Calculated properties

According to WC, Au3Zn (Pm-3m) has a formation energy per atom of -0.13 eV per atom. At the PW91 level, Ba1 Mg1 O8 Sn2 Sr2 (P3̄m1, no. 164) (remark: doubtful: it includes the strain energy of another functional's geometry) shows a formation energy per atom of -2.25 eV per atom. According to r²SCAN, TaW (Pm-3m) (remark: doubtful: it includes the strain energy of another functional's geometry) has a formation energy per atom of -0.09 eV per atom. At the LDA level, As3 B1 Ga1 Sc1 (P6₃mc, no. 186) (remark: doubtful: it includes the strain energy of another functional's geometry) shows a formation energy per atom of -0.07 eV per atom. According to PBE, Mo1 Si4 Ti1 (Amm2, no. 38) (remark: doubtful: it includes the strain energy of another functional's geometry) has a formation energy per atom of -0.32 eV per atom. At the PBEsol level, As1 Bi1 Ga1 P1 (P3m1, no. 156) shows a formation energy per atom of 0.02 eV per atom. At the SevenNet-l3i5 (machine-learned potential) level, CaY6Ag (P-6m2) shows a formation energy per atom of 0.11 eV per atom. At the PBEsol level, As1 Ga1 In1 P1 (Pmm2, no. 25) (remark: doubtful: it includes the strain energy of another functional's geometry) shows a formation energy per atom of -0.25 eV per atom. According to PBEsol, MnFePd6 (P4/mmm) has a formation energy per atom of -0.16 eV per atom. At the PBE level, Cu1 O3 Zn2 (P3m1, no. 156) (P3m1 configuration, 33% heteroatomic pairs) shows a formation energy per atom of -1.07 eV per atom. At the MACE-MPA-0 (machine-learned potential) level, Al1 Ga1 Mo6 (Pm3̄, no. 200) shows a formation energy per atom of -0.21 eV per atom. At the MACE-MPA-0 (machine-learned potential) level, BiSb (R3m) shows a formation energy per atom of -0.01 eV per atom. At the PBEsol level, Fe9 Pt1 Sn2 (Cmmm, no. 65) shows a formation energy per atom of 0.03 eV per atom. At the SevenNet-l3i5 (machine-learned potential) level, Al1 Cl2 P2 Sb1 (P2/m, no. 10) (remark: doubtful: it relaxed to a cell whose proportions differ from the given one's by over 8%) shows a formation energy per atom of -0.40 eV per atom. At the LDA level, Pb1 S4 Sn1 (I4̄, no. 82) shows a formation energy per atom of -0.19 eV per atom. At the MACE-MPA-0 (machine-learned potential) level, Fe1 Ni1 Si4 (R3̄m, no. 166) shows a formation energy per atom of -0.35 eV per atom. According to PBEsol, O5 Pb2 W1 (C2/m, no. 12) has a formation energy per atom of -1.74 eV per atom. According to MACE-MPA-0 (machine-learned potential), La2 Mo1 S2 Sb1 (P4̄m2, no. 115) has a formation energy per atom of -1.15 eV per atom. At the PBEsol level, HfTi2O6 (I4/mmm) shows a formation energy per atom of -3.12 eV per atom. According to PBEsol, Ba1 Cs1 In1 P2 (P4̄m2, no. 115) has a formation energy per atom of -0.32 eV per atom. At the PET-OMat-S (machine-learned potential) level, Ag2 Ni1 Ru1 (P4/mmm, no. 123) shows a formation energy per atom of 0.48 eV per atom. At the PBE level, Ca1 O6 Sr1 Zr2 (Cmmm, no. 65) shows a formation energy per atom of -3.26 eV per atom. At the r²SCAN level, Co1 Ni1 Si4 (R3̄m, no. 166) (remark: doubtful: it includes the strain energy of another functional's geometry) shows a formation energy per atom of -0.43 eV per atom. According to PET-OMat-S (machine-learned potential), Si4 Ti1 V1 Zr2 (Pmm2, no. 25) has a formation energy per atom of -0.51 eV per atom. According to rev-vdW-DF2, Mo1 O6 W1 (P2₁/m, no. 11) (P21/m configuration, 33% heteroatomic pairs) has a formation energy per atom of -2.15 eV per atom. At the PBEsol level, In7 N1 P6 (Imm2, no. 44) shows a formation energy per atom of -0.13 eV per atom. According to PBE, Bi1 Er4 Ni1 Sb8 (C2/m, no. 12) has a formation energy per atom of -0.59 eV per atom. According to PET-OMat-S (machine-learned potential), VNbC (P2/m) has a formation energy per atom of -0.47 eV per atom. According to PBEsol, O8 Pb1 Sn3 (Cmmm, no. 65) has a formation energy per atom of -1.55 eV per atom. According to MACE-MPA-0 (machine-learned potential), C1 Ga2 Th1 (R3̄m, no. 166) has a formation energy per atom of 0.12 eV per atom. According to MACE-MPA-0 (machine-learned potential), Fe6 Mn1 Pd1 (P4/mmm, no. 123) has a formation energy per atom of 0.07 eV per atom. At the SevenNet-l3i5 (machine-learned potential) level, Co1 Si1 W1 (Amm2, no. 38) shows a formation energy per atom of -0.34 eV per atom.